## rearranged form of amorphous HfO2 with F, then modified (O replaced by 2 F: 3.3 per nm²), recoil ejection of HfF from the surface, outward-normal kick to the whole HfF group, 1 Hf-O and 5 Hf-F bonds to the surface, Hf 2.21 Å below the highest atom, 1.19 nm² cell, 0 K
RPBE on r2SCAN geometries results
remark: not checked against measurements; a learned potential made the glass
frozen-atom removal energy (to take neutral HfF far away with every atom frozen): 18.87 eV